Simulation summary

Within r²SCAN, NbFe<sub>2</sub> [Fd-3m, cubic] is found to have a largest atom-resolved magnetic moment of 2.50 Bohr magnetons, a magnetization of 1.26 T, an unsigned degree of spin polarisation at E<sub>F</sub> of 47 % and an E(lowest non-FM order) − E(FM) of 18 meV per magnetic atom.